formula	space group	case	method	remark	result
SnZrO4	#65	-	Boltzmann equation in r2SCAN	-	r2SCAN BTE coherent share of κ_lat at 300 K 1.23 %; κ_ph anisotropy ratio (max/min, 300 K, r2SCAN-BTE) 1.62; lattice thermal conductivity along the least conductive direction at 300 K (r2SCAN) 24.21 W/mK; ⟨Γ/ω⟩ (phonon BTE, r2SCAN, 300 K) 1.28 %; direction-averaged lattice contribution to the thermal conductivity at 300 K from Boltzmann transport theory at the r2SCAN level 29.75 W/mK
Sn3Sr9O2	#164	(10-10) face	DFT (r2SCAN)	-	surface energy γ 0.6 J m-2
Rh7B3	P63mc	(10-10) surface	DFT (r2SCAN)	-	surface energy γ 2.2 J m-2
HfGeO4	#88	-	hybrid DFT (HSE06)	-	calculated energy band gap 6.2 eV
AlCdCuTe3	#9	(3 3 -1) face	DFT (r2SCAN)	-	surface energy γ 0.4 J m-2
orthorhombic Ag8GeS6	-	(0 1 0) face	DFT (r2SCAN)	perhaps lowered by a distortion	surface energy γ 0.3 J m-2
BeMgSi2As4	#82	-	DFT (r2SCAN)	-	largest principal value of the r2SCAN BTE lattice thermal conductivity tensor at 300 K 30.64 W/mK
TiSm3Sb5	#193	-	r2SCAN, with independent particles	-	extinction coefficient k of the film at 365 nm 2.56; index of refraction of the film at 365 nm 2.71
AuTe2I	#51	-	r2SCAN+rVV10	-	bulk modulus B 39 GPa
V3Ca2O8	#12	gap: HSE06, wavelength: 589, thickness: 50	r2SCAN+U with independent particles and HSE06's gap, at long wavelengths	-	static refractive index in the independent-particle approximation 2.13; Δn(ω→0) in the IPA 0.335
V3K3O8	#164	-	DFT (r2SCAN)	-	density ρ 3.27 g cm⁻³; energy above the convex hull of competing phases -15 meV per atom; cohesive energy per atom 5.36 eV/atom
Ta2S9	#2	-	r2SCAN+rVV10	-	G-modulus 12 GPa; modulus of elasticity 30 GPa
Zn2Ac2Te	#166	-	r2SCAN+rVV10	-	calculated energy band gap 0.0 eV
TiCaGeO5	#15	-	hybrid DFT (HSE06)	-	calculated energy band gap 4.5 eV
Hf4N	#221	-	the bands' velocities (r2SCAN, with PBEsol's spin-orbit correction)	-	ω_p (r2SCAN + SOC correction, if any) 3.94 eV
clinopyroxene-type VLiO3	-	-	DFT (r2SCAN)	-	ΔH_f -2.5 eV/atom